Calculated properties

Formula & Symmetry & System & Functional & Remark & E$_{surf}$ [J m-2] \\
\hline
Pb$_4$SnS$_5$ (100) & I4/mmm, tetragonal & 6.3 Å thin film & DFT-PBE & - & 0.50 \\
CdHgTe2 & P3m1 & (11-20) surface, 11.5 Å film & rSCAN & doubtful: it includes the strain energy of another functional's geometry & 0.17 \\
CaBe2Ge2 & P4/nmm & (100) surface, 6.0 Å film & MACE-MPA-0 (machine-learned potential) & - & 0.83 \\
BaPtZnGa & R3m & (11-20) surface, 8.8 Å film & PET-MAD-S 1.6 (machine-learned potential) & - & 0.82 \\
ordered WGe$_{0.5}$Si$_{1.5}$ (001) & Imma, orthorhombic & 8.0 Å thin film & DFT-PBE & - & 2.05 \\
Y$_3$In$_2$N$_5$ (11$\bar{2}$0) & R$\bar{3}$m, rhombohedral & 6.9 Å thin film & DFT-r2SCAN & - & 2.01 \\
TaWN$_2$ (11$\bar{2}$0) & P$\bar{6}$m2, hexagonal & 8.7 Å thin film & PET-OMat-S (machine-learned potential) & - & 2.01 \\
rock-salt PbS (001) & - & 8.8 Å thin film & DFT-PBEsol & - & 0.31 \\
TaNbC & P3m1 & (11-20) surface, 4.7 Å film & DFT-r2SCAN & - & 3.39 \\
δ-TiH$_2$ (111) & - & 7.7 Å thin film & DFT-r2SCAN & - & 1.35 \\
W$_3$GeSi$_5$ (010) & Imm2, orthorhombic & 19.5 Å thin film & DFT-PBEsol & doubtful: it includes the strain energy of another functional's geometry & 3.03 \\
NiAs-type MnSb (10$\bar{1}$0) & - & 7.1 Å thin film & DFT-PBE & - & 0.80 \\
W$_3$Ag$_2$ (010) & Fmmm, orthorhombic & 8.9 Å thin film & EAM (force field) & - & 1.77 \\
PbFCl-type BaHCl (100) & - & 8.8 Å thin film & PBE+D3 & doubtful: it includes the strain energy of another functional's geometry & 0.56 \\
RbMnSb & P4/nmm & (100) surface, 9.2 Å film & DFT-PBEsol & not the ground state & 0.41 \\
rammelsbergite (NiAs2) & Pnnm & (010) surface, 11.5 Å film & PET-OMat-S (machine-learned potential) & - & 0.91 \\